DFT results

Task: estimate the r2SCAN+SOC result for ScIrCu6 in Fm-3m.
Answer: formation energy from the elements -0.03 eV per atom

Q: What does MACE-MPA-0 (machine-learned potential) give for NbB3 in R-3m?
A: The elastic stiffness constant C44 is 185.4 GPa, the polycrystalline Poisson's ratio ν (Hill average) is 0.193, the isotropic aggregate VP is 9.028 km/s, the polycrystalline shear wave velocity is 5.569 km/s and the ΘD (elastic) is 850.5 K.

Q: What does hybrid DFT (HSE06) give for Sr2Mg3O5 in Immm?
A: The calculated Eg is 3.34 eV.

Q: What does DFT (PBEsol) give for In4GaAs4Sb in I-4m2?
A: The mean atomic volume is 28.2 Å³ per atom.

Q: What does HISS give for AuMgCu2 in P4/mmm?
A: The bulk elastic modulus is 102 GPa.

Q: What does ωB97X give for BaSr3Mg2As2P2 in Cm?
A: The calculated Eg is 5.98 eV.

Q: What does DFT (r2SCAN) give for BeMgCd2Se4 in P-42m?
A: The formation energy from the elements is -0.94 eV per atom.

Q: What does hybrid DFT (HSE06) give for Cs2Al2As2S in C2/m (P = 2 GPa)?
A: The calculated Eg^dir is 2.487 eV.

Task: estimate the DFT (r2SCAN) result for MgScZr in P3m1 (remark: without LO-TO splitting).
Answer: highest optical phonon frequency at Γ 231 1/cm

Task: estimate the PBEsol+DMFT result for VN2S6 in R3.
Answer: largest lasting magnetic moment of any d shell in the paramagnetic regime 0.157 μB, max. d-shell μ_inst 1.783 μB and m*/m_band 1.065

Task: estimate the DFT (r2SCAN) result for Ta2Nb2CN in P3m1.
Answer: a-axis lattice constant 3.116 angstrom, c 9.793 angstrom, mass density 11.57 g/cc and avg. NN distance rNN 2.179 angstrom

Q: What does hybrid DFT (HSE06) give for Cd5ZnSeS3Te2 in Cm (remark: without LO-TO splitting)?
A: The highest optical phonon frequency at Γ is 288 1/cm.

Q: What does GFN1-xTB (tight binding) give for Al3PAs2 in I4/mmm?
A: The mean atomic volume is 16.7 Å³ per atom.

Q: What does rigid-ion Morse (force field) give for Mg2ZnO3 in I4/mmm (+1.6% [001] uniaxial strain)?
A: The mean atomic volume is 9.4 Å³ per atom.

Task: estimate the hybrid DFT (HSE06) result for Pb2Sn2HgS5 in Cm (-0.75% biaxial strain in the (010) plane).
Answer: wavenumber of the lowest-lying optical phonon at the Brillouin zone centre (negative if imaginary) 24.42 1/cm

Task: estimate the DFT (r2SCAN) result for Tl2Ga2AlSb5 in R3m.
Answer: mean atomic volume 32.2 Å³ per atom